Simulation summary

- Na3GaF6 (P21/c): r2SCAN E(VB) − E(VB−1) 0.00 eV
- Ba₃Al₂P₄ (C2/c, monoclinic): r2SCAN+rVV10 E(VB) − E(VB−1) 0.16 eV